1. bismuth selenide Bi₂Se₃, V_Bi[0] in a sheet, 35-atom host supercell: PBE+D3 (remark: doubtful: the moment doesn't fit the electron count, so bands are partly filled on this k-mesh) M_tot per cell 1.883 μ_B, maximum local spin moment 0.224 μ_B
2. orthorhombic FeS₂, Cl_S, doped at 1 in 16, biaxially strained by +2% in the (001) plane: DFT-PBE M_tot per cell 1 μ_B, maximum local spin moment 0.224 μ_B
3. HfZrTi2O8 (Pm), P substituting for O (site 7 of 8), 1 in 16: DFT-r2SCAN M_tot per cell 1 μ_B, maximum local spin moment 0.358 μ_B
4. Pb₆SeTe₅ (P3̄m1), Sb_Pb (site 3 of 3), site fraction 1/18: DFT-r2SCAN (remark: doubtful: the moment doesn't fit the electron count, so bands are partly filled on this k-mesh) M_tot per cell 0.592 μ_B, maximum local spin moment 0.087 μ_B
5. cadmium cobalt sulfide Cd₃CoS₄ (Amm2), V_S[0] (next to 2 Cd and 2 Co), 32-atom host supercell: DFT-PBE M_tot per cell 9.999 μ_B, maximum local spin moment 2.132 μ_B
6. magnesium zinc tin oxide MgZnSn₄O₁₀ (Amm2), In_Sn (site 1 of 2), site fraction 1/12: DFT-HSE06 (remark: doubtful) M_tot per cell 1 μ_B
7. CdSnF6 (R-3), neutral Cd-on-Sn antisite, under +1.2% of biaxial strain in the (0001) plane, 32-atom cell: revPBE (remark: doubtful) M_tot per cell 1.997 μ_B
8. CdZn5O6 (P3m1), Ni substituting for Zn (site 1 of 5), 1 in 15: DFT-PBE (remark: doubtful: the moment doesn't fit the electron count, so bands are partly filled on this k-mesh) M_tot per cell 2.251 μ_B, maximum local spin moment 1.561 μ_B
9. GeN₄Si₂ (Pm), V_N[0] (site 6 of 8), 28-atom host supercell: DFT-PBE (remark: doubtful: the moment doesn't fit the electron count, so bands are partly filled on this k-mesh) M_tot per cell 0.500 μ_B, maximum local spin moment 0.292 μ_B
10. Ga3Al3PSb5 (P3m1), neutral Al vacancy (site 1 of 3), 36-atom cell: DFT-PBEsol (remark: doubtful: the moment doesn't fit the electron count, so bands are partly filled on this k-mesh) M_tot per cell 0.634 μ_B, maximum local spin moment 0.122 μ_B
11. ordered Mg₀.₅Zn₀.₅O (Cm), V_Zn[0] (site 1 of 4), 32-atom host supercell: AM05 M_tot per cell 2.001 μ_B, maximum local spin moment 0.420 μ_B
12. yttrium lutetium fluoride YLuF₆ (P2/m), Zr_Y, site fraction 1/4: DFT-PBE M_tot per cell 1 μ_B, maximum local spin moment 0.740 μ_B
13. S₂Se₂SnTi (P3m1), Cuᵢ[0], 24-atom host supercell: rev-vdW-DF2 (remark: doubtful: the moment doesn't fit the electron count, so bands are partly filled on this k-mesh) M_tot per cell 0.548 μ_B, maximum local spin moment 0.140 μ_B
14. potassium gold fluoride KAuF₄ (I4/mcm), V_F[0], 24-atom host supercell: r²SCAN+rVV10 M_tot per cell 1 μ_B, maximum local spin moment 0.542 μ_B
15. magnesium cadmium zinc selenide MgCdZn₃Se₅ (R3m), N_Se (site 4 of 5), with 6.67% nitrogen: DFT-PBE (remark: doubtful) M_tot per cell 0.500 μ_B, maximum local spin moment 0.034 μ_B
16. cadmium tin oxide CdSnO₃ (R32), Bi_Sn, site fraction 1/6: DFT-PBEsol (remark: doubtful) M_tot per cell 0.125 μ_B, maximum local spin moment 0.021 μ_B